Computed values

Compound  Space group  Case  Functional  Remark  Result
polar orthorhombic (Pca21) HfO2 with Y on 12.5% of the cation sites and compensating vacancies on 3.12% of the O sites, with the dopants filling adjacent cation planes in turn, normal to the polar phase's b axis  -  stress-free, Hf28Y4O62 cell  r2SCAN+rVV10  -  density 9.761 g/cc; effective frequency of the polar lattice vibrations 293 1/cm
monolayer of WS2  -  one impact of a neutral 5 eV Cl atom, incident along the normal, on a line that passes 0.49 Å from S at the top and 1.42 Å from W 1.6 Å below the top, slab at 0 K, depths below the host's highest atom, negative above it  r2SCAN molecular dynamics  one trajectory, not a mean  potential energy change at 1.3 fs -0.30 eV; potential energy change at 13 fs -0.47 eV; potential energy change at 24.4 fs -0.66 eV; potential energy change at 36.1 fs 0.51 eV; potential energy change at 44.6 fs 2.41 eV; potential energy change at 70.2 fs 2.82 eV
Si0.5Ge0.5(100)-(2×1):H, one H per dimer atom, with an Cl areal density of 1.6 nm⁻² replacing H  -  recoil ejection of Cl from the surface, kick along the outward normal to the Cl atom, which has 1 Cl-Si bond to the surface and is outermost, 1.22 nm² cell at 0 K  r2SCAN molecular dynamics  not checked against measurements; from the kinematics of one elastic head-on hit from behind, so not a sputtering threshold  minimum He ion energy needed to transfer the threshold recoil energy 13.4 eV; minimum Ne ion energy needed to transfer the threshold recoil energy 5.28 eV; minimum Ar ion energy needed to transfer the threshold recoil energy 4.90 eV; minimum Kr ion energy needed to transfer the threshold recoil energy 5.85 eV; minimum Xe ion energy needed to transfer the threshold recoil energy 7.30 eV; minimum incident electron energy to transfer the threshold recoil energy 73.6 keV
cubic zinc(II) selenide  -  selenium monovacancy (V_Se), charge +2  HSE06 (partly with r2SCAN force constants) + T-matrix  not checked against measurements; the defect's scattering is probably a little low; a charged defect's resonance can depend on the cell's size; a lower structure may have been missed; this charge state may not be the stable one  lowest resonance frequency of phonon scattering from scattering phase shifts, sharp and broad resonances alike 3.0 THz
gas-phase reaction Ga(CH3)2Cl + HCl → Ga(CH3)Cl2 + CH4  -  -  r2SCAN-D4//ωB97X-D3(BJ)  -  enthalpy change from reactants to products at 298 K -129.1 kJ/mol
cubic zinc telluride  -  point defect Mg_Zn, neutral  PBEsol (partly with r2SCAN force constants) + T-matrix and Boltzmann transport  the same calculation in r2SCAN missed its lab check; the change in the bonds probably reaches beyond the atoms calculated  n_defect for a 10% reduction in κL at room temperature 4.8e+19 cm⁻³; n_defect for a 50% reduction in κL at room temperature 6.1e+20 cm⁻³
amorphous Nb2O5  -  reaction Nb-O + HF → Nb-F + H-O of one molecule with one Nb-O bond, mean over 3 typical bonds  PBE0-D3(BJ) on r2SCAN+rVV10 geometries  barely checked against measurements; a learned potential made the glass; probably about 0.2 eV too low, to judge by coupled cluster on molecules; the search is unsure in glasses with a metal; many such bonds gave no path; at some sites the attacked bond doesn't fully break; at some sites a higher saddle may lie on the way  energy of the transition state with respect to the separated reactants (free molecule and glass) 0.59 eV
monoclinic (P21/c) Hf0.75Zr0.25O2 with Mg on 6.25% of the cation sites and compensating vacancies on 3.12% of the O sites  -  stress-free, one quasi-random Hf23Zr7Mg2O62 cell  DFT-HSE06  -  mean static k value at fixed strain 16.8; smallest eigenvalue of the static εr tensor at zero strain change 14.8; intermediate principal clamped static permittivity ε^S 17.4; largest principal static relative permittivity ε^S 18.3
uncovered Al(111) surface  -  reaction AlMe3 → AlMe2* + Me* (dissociative adsorption), 1.10 nm² cell  transition-state theory on r2SCAN+rVV10  this method missed its lab check on barriers  log10 of the gas-surface reaction rate in s⁻¹ per free site at a reactant gas pressure of 1 Torr and 200 °C 4.1; log10 of the gas-surface reaction rate in s⁻¹ per free site at a reactant gas pressure of 1 Torr and 300 °C 3.5; log10 of the gas-surface reaction rate in s⁻¹ per free site at a reactant gas pressure of 1 Torr and 400 °C 3.0; log10 of the surface reaction rate constant in s⁻¹, starting from the adsorbed state, at 100 °C 9.2; log10 of the surface reaction rate constant in s⁻¹, starting from the adsorbed state, at 200 °C 10.0; log10 of the surface reaction rate constant in s⁻¹, starting from the adsorbed state, at 300 °C 10.4
Hf transport along the coincidence interface of Ru(0001) with TiN(111), Ti-terminated  -  matched at 16:13 surface cells, rotated by 13.9°, TiN strained by 0.3% and 0.3%  DFT-PBEsol  the same calculation in r2SCAN missed its lab check; an idealized interface  E_segr vs the solute in its ground-state site in bulk Ru (<0 = bound) -0.29 eV
Hf0.5Zr0.5O2 (Pca2₁)  -  (011) film at -3% biaxial strain, one quasi-random Hf16Zr16O64 cell, uniform polarization reversal through the tetragonal structure  r2SCAN+rVV10  -  average anion displacement during polarization switching, measured against the cations 0.605 Å; mean effective charge of an anion over its switching displacement -2.00 e
second transition state in the aqueous cleavage of the Si-H bond of SiH(SiH3)2-H (a cluster model of silicon) by F⁻  -  6 further explicit waters, etchant at 1 mol/L, associative path; at this point: Si-H breaks and H transfer  B3LYP-D4/C-PCM  -  silicon–hydrogen separation along the bond to the leaving group 2.095 Å; magnitude of the imaginary vibrational frequency 424 1/cm
3C polytype of SiC (F-43m) with indium substituting for 3.7% of the carbon at a dopant density of 1.8×10²¹ cm⁻³  -  periodic array of neutral dopants, at the undoped r2SCAN lattice, no spin-orbit coupling  HSE06 on r2SCAN geometries  not checked against measurements; dopant states pin the Fermi level, so the carrier count is an estimate  conduction-band shift ΔEc relative to the undoped crystal, aligned at the host cores -0.009 eV
aqueous cleavage of the Ge-Ge bond of Ge(OGeH3)(GeH3)2-GeH3 (a cluster model of germanium under its native oxide) by F⁻  -  3 further explicit waters, etchant at 1 mol/L, direct path with no adduct  B3LYP-D4/C-PCM  this method missed its lab check; ωB97M-V's barriers for Ge and SiGe are far above those from measured etch rates  free-energy increase ΔG at 25 °C between the two states identified by ωB97M-V as setting the barrier 149.9 kJ/mol
β-silicon nitride  -  (Mg_Si + B_Si) complex, charge -2, spin 1/2, about Cs symmetry, nucleus: Si with 4 N at 1.73 to 1.77 Å, 3.19 Å from the atom with the most spin, mean of 2 alike  DFT-HSE06  the isotropic part lacks core polarization  weakest principal silicon-29 hyperfine coupling 1.72 MHz; ²⁹Si A-tensor principal component of second-largest magnitude 3.62 MHz; ²⁹Si HF tensor principal value Aii (largest in magnitude) 3.66 MHz
the gas-phase dissociative electron attachment e⁻ + ScCl2(OtBu) → ScCl(OtBu)⁻ + Cl  -  -  PBE0-D3(BJ)//ωB97X-D3(BJ)  not checked against measurements  minimum energy thermochemically required for the reaction at 0 K 4.33 eV
diamond cubic Si  Fd-3m  Au on Si's site next to interstitial Na, charge -2, atom: Na with 9 Si at 2.52 to 2.76 Å and 1 Au at 2.55 Å, part of the defect  PBEsol ΔSCF on r2SCAN geometries  such values missed their lab check, which had only other elements; one k-point can split like atoms by about 0.3 eV  Na 1s core-level shift with respect to the sodium interstitial in the +1 charge state -1.53 eV
AlN(0001) with 3 OH + 1 H2O per four top-layer Al atoms, one on each  -  etch step *Al + *OH + HCl(g) → *Al-Cl + H2O(g) (HCl turning OH into H2O), 1.00 nm² cell  HSE06-D3(BJ)//r2SCAN+rVV10  one edge is a state of the slab's back; other bonds change too; the polar slab has an unscreened field; the surface is metastable, as it has a lower form  calculated electronic gap of the thin product slab (surface states included, no gas-phase products present) 3.96 eV; position of the slab's highest occupied electronic level after the step and loss of any gaseous product (vacuum level set to zero) -7.74 eV; lowest unoccupied energy level of the slab relative to vacuum after the reaction step and removal of any gaseous product -3.78 eV
unmodified nickel (111)  -  ordered monolayer of the phosphonic acid C12H11O3P (R-PO(OH)2 → RPO3H* + ½ H2, R = biphenyl-4-yl), 4.81 molecules per nm², 2 per cell  optB88-vdW on rev-vdW-DF2 geometries  not checked against measurements; uncertain by about 0.2 μB  FM slab spin moment difference, coated minus uncoated 0.1 μB per molecule
diffusion of the pair of substitutional As and a vacancy on Si sites in bulk MnP-type NiSi  -  -  RPBE  not checked against measurements  migration energy 1.39 eV
CH3CH2I* → C2H5* + I* on Ru(0001) at a MeCp precoverage of 1.9 nm⁻²  -  1.59 nm² cell  rev-vdW-DF2  this method missed its lab check on clean surfaces' barriers; further bonds break past the saddle  intrinsic activation energy of the surface step, from the adsorbed reactant 0.11 eV; reverse activation barrier from the separately adsorbed products 1.75 eV
Ga-Zn-O in the amorphous phase (Ga:Zn at. ratio 1:2)  -  O atom (bonded to 1 Ga and 2 Zn; to 1 Ga and 3 Zn without the defect; 2.89 Å from the defect) at interstitial H (charge +1; as a hydroxyl; nearest metals Zn at 2.4 Å, Zn at 2.5 Å, Zn at 2.6 Å, Zn at 3.2 Å and Zn at 3.2 Å)  HSE06 on r2SCAN geometries  such values missed their lab check; a learned potential made the glass  ¹⁷O C_Q 5.90 MHz
C  Fd-3m  Al on C's site next to a vacancy of C, net spin 0 μB at charge +1 and 1 μB at charge 0  DFT-r2SCAN  such values missed their lab check  energy released on relaxing charge state +1 from the equilibrium geometry of charge state 0 to its own 0.04 eV; Huang–Rhys factor in charge state +1, starting from the geometry of charge state 0 0.43; 1D effective phonon energy ħΩ, charge +1, +1/0 CCD 100 meV; energy released on relaxing charge state 0 from the equilibrium geometry of charge state +1 to its own 0.04 eV; Huang–Rhys factor in charge state 0, starting from the geometry of charge state +1 0.42; 1D effective phonon energy ħΩ, charge 0, +1/0 CCD 101 meV
breaking of the Si-N bond in a cluster model of SiCN, Si(CH3)(OH)2-NHSiH3, by H3PO4 with H3O⁺ participation in the aqueous phase  -  3 further explicit waters, etchant at 1 mol/L, its parts already together, associative path  ωB97M-V/SMD//B3LYP-D4  this method missed its lab check; in ωB97M-V/SMD it lies below a neighboring minimum, so is no barrier from that side  Gibbs energy of the Si–N cleavage transition state (TS2) at 25 °C measured from the reactants at infinite separation 11.7 kJ/mol
6L MoS2 stack with AbA BcB CaC BcB AbA BcB stacking  -  sites lettered from the bottom, anions in capitals  rev-vdW-DF2 with spin-orbit coupling  not checked against measurements  valence band edge Ev at the zone centre relative to the vacuum above the top surface -5.492 eV; share of the VBM partial charge density in layer 1 from the bottom 3 %; share of the VBM partial charge density in layer 2 from the bottom 21 %; share of the VBM partial charge density in layer 3 from the bottom 41 %; share of the VBM partial charge density in layer 4 from the bottom 26 %; share of the VBM partial charge density in layer 5 from the bottom 7 %
SiC  P63mc  Cr on Si's site at the C core of the basal 30° Shockley partial, 4H polytype, Burgers vector 1/3⟨1-100⟩, line along ⟨11-20⟩, glide plane (0001), core structure: glide set, with its core atoms paired along the line, one defect per 12.3 Å of line  HSE06 on r2SCAN geometries  not checked against measurements  thermodynamically stable defect charge state at the core, midgap Fermi level -1 e; equilibrium charge state q in the bulk for EF = E_VBM + Eg/2 0.00 e; charge transition level ε(0/-1) at the dislocation core, relative to the bulk VBM 1.49 eV; Fermi level above the bulk VBM at which the defect in the bulk changes between charge states +1 and 0 0.01 eV; Fermi level above the bulk VBM at which the defect in the bulk changes between charge states 0 and -1 2.36 eV; Fermi level above the bulk VBM at which the defect in the bulk changes between charge states -1 and -2 3.04 eV
periclase (magnesia)  -  (Na_Mg + N_O) complex, charge 0, spin 1, about C2v symmetry, nucleus: Mg with 5 O at 1.99 to 2.09 Å and 1 N at 2.19 Å, 2.19 Å from the atom with the most spin  r2SCAN on HSE06 geometries  the isotropic part lacks core polarization  ²⁵Mg Fermi contact term a_iso 0.67 MHz; ²⁵Mg axial hyperfine parameter b (A∥ = a + 2b) -0.92 MHz
amorphous Ga-Zn oxide (Ga:Zn = 2:1)  -  Ga atom (bonded to 4 O; 3.14 Å from the defect) at interstitial H (charge +1; as a hydroxyl; nearest metals Ga at 2.4 Å, Zn at 2.5 Å, Zn at 2.6 Å, Ga at 2.8 Å and Ga at 3.1 Å)  DFT-r2SCAN  not checked against measurements; a learned potential made the glass; without the cell's charged background, about 0.2 eV higher per unit of positive charge; with the core hole its sign may differ  Ga 1s BE shift (initial state only) vs. mean Ga BE of the defect-free film 0.47 eV; initial-state Ga 1s core-level shift (CLS) from the same atom's binding energy in the pristine structure 0.17 eV
wurtzite gallium(III) nitride  No. 186  (F_i + Mn_Ga) complex, charge +1, spin 1, about Cs symmetry, nucleus: Ga with 4 N at 1.93 to 1.98 Å, 3.23 Å from the atom with the most spin, mean of 2 alike  r2SCAN on HSE06 geometries  may be spin-contaminated; the isotropic part lacks core polarization; in a test radical the isotropic part was over 25% off the all-electron value  isotropic hyperfine parameter a(⁶⁹Ga) 30.8 MHz; axial hyperfine coupling constant b of ⁶⁹Ga (with A∥ = a + 2b) 0.99 MHz
hydroxylated wurtzite ZnO(0001) surface with 5.6 OH per nm² in bridge sites  -  C atom (in C3H9Sn; bonded to 3 H and Sn; one of 3 alike) of the adsorbed product of the step O-H* + SnMe4 → O-SnMe3* + CH4, coverage 0.92 per nm²  r2SCAN ΔSCF on r2SCAN+rVV10 geometries  not checked against measurements; the slab has an unscreened polarization field; the product may have lower forms  core-level C 1s binding-energy shift (relative to C bonded to 3 H and Sn in gaseous SnMe4) -1.29 eV; initial-state part of the C 1s shift (relative to C bonded to 3 H and Sn in gaseous SnMe4) -0.19 eV; final-state (screening) part of the C 1s shift (relative to C bonded to 3 H and Sn in gaseous SnMe4) -1.10 eV
dissociation of adsorbed SiH3CH3 into SiH2CH3* and H* on the Ru/Si-terminated (110) surface of CsCl-type RuSi at an O precoverage of 13.4 nm⁻²  -  0.97 nm² cell  RPBE//rev-vdW-DF2  the layer has a lower arrangement that the search missed; the surface itself rearranges; counts from the reactant's rearranged layer; the top may be too high, as its layer is in a higher form than the reactant's; may include a further rebuilding of the surface; the barrier may be too low, as DFT didn't follow the whole path; it binds differently on the clean surface  difference in gas-referenced transition-state energy between the covered and clean surfaces (covered − clean) 2.63 eV
free-standing (-111) slab of monoclinic (P21/c) Hf0.5Zr0.5O2 with 6 cation layers  -  Hf and Zr in alternate planes, with 2 H2O taken up on each face, doped with 2 N for O and 1 O vacancy per 44 Å² cell, dopants in the outermost cation layer at the face with the higher vacuum level before doping  r2SCAN+rVV10  not checked against measurements  solution energy with NH3 consumed and H2O released 1.227 eV per N